Calculated properties

gold, substitutional iridium impurity, 1 in 27 by optPBE-vdW (remark: doubtful) -> substitutional energy 1.1 eV
Rb2BaCd2S4 (C2/m, monoclinic) by DFT (PBEsol) (remark: doubtful) -> direction-averaged hole mass mh (harmonic mean) 1.261 m₀